First-principles data

ZrPtSe2Te2 (P3m1), +0.75% axial strain in the [11-20] direction by optB88-vdW -> average DOS within approximately ±0.2 eV of the Fermi level 0.229 states/eV per atom
BaZnSnSi2 (I-4m2) by vdW-DF3-opt1 -> average DOS within approximately ±0.2 eV of the Fermi level 0.402 states/eV per atom
ZrRu3B (Pm-3m) by rev-vdW-DF2 -> average DOS within approximately ±0.2 eV of the Fermi level 0.529 states/eV per atom
Ti3InB (Pm-3m) by optPBE-vdW -> average DOS within approximately ±0.2 eV of the Fermi level 0.753 states/eV per atom, polycrystalline shear modulus in the Voigt-Reuss-Hill approximation 88.95 GPa, E_VRH 215.0 GPa, stiffness matrix element C11 280.1 GPa, stiffness matrix element C12 44.27 GPa, stiffness matrix element C44 73.57 GPa
Si7C (P-4m2), -1.6% biaxial strain in the (110) plane by GFN1-xTB (tight binding) -> average DOS within approximately ±0.2 eV of the Fermi level 0.036 states/eV per atom, strain energy 4.676 meV per atom, mean in-plane stress σ_∥ (positive = tensile) -2.513 GPa
ScY3Ag2 (P4/mmm) by AM05 -> average DOS within approximately ±0.2 eV of the Fermi level 1.026 states/eV per atom
VPd2Al (Fm-3m), on the lattice of VNi2Al by AM05 -> average DOS within approximately ±0.2 eV of the Fermi level 1.018 states/eV per atom, ⟨v_F⟩ 2.745 10⁵ m/s, largest single-site spin moment (m_max) 0.000 Bohr magnetons
LuZr3 (P-6m2) by r2SCAN+SOC -> average DOS within approximately ±0.2 eV of the Fermi level 0.981 states/eV per atom, ⟨v_F⟩ 2.560 10⁵ m/s
La3In2 (Immm) by LAK -> average DOS within approximately ±0.2 eV of the Fermi level 0.727 states/eV per atom
Pd2AlGa (P4/mmm) by r²SCAN -> average DOS within approximately ±0.2 eV of the Fermi level 0.304 states/eV per atom, ⟨v_F⟩ 9.955 10⁵ m/s
Zr2PtPdGe2 (P-6m2) by HSE06 -> average DOS within approximately ±0.2 eV of the Fermi level 0.548 states/eV per atom
HfFeIrTl (F-43m) by LDA -> average DOS within approximately ±0.2 eV of the Fermi level 0.345 states/eV per atom, ⟨v_F⟩ 2.491 10⁵ m/s
Hf4O2AsTe (P-6m2) by HSEsol -> average DOS within approximately ±0.2 eV of the Fermi level 0.497 states/eV per atom
FeSi2 (P4/mmm), +2% uniaxial strain along [001] by LDA -> average DOS within approximately ±0.2 eV of the Fermi level 0.391 states/eV per atom, ⟨v_F⟩ 2.606 10⁵ m/s, strain energy 6.474 meV per atom, applied uniaxial stress (σ > 0 for tension) 8.613 GPa
CsCl-type TiRh by MS2 -> average DOS within approximately ±0.2 eV of the Fermi level 1.402 states/eV per atom, ⟨v_F⟩ 3.495 10⁵ m/s
Ba3La (P-6m2) by HSE06 -> average DOS within approximately ±0.2 eV of the Fermi level 1.341 states/eV per atom, ⟨v_F⟩ 2.061 10⁵ m/s